First-principles data

Task: estimate the HSE06 result for Pt2CoAl3 (space group P4/mmm).
Answer: DOS near EF (about ±0.2 eV) 0.221 states/eV per atom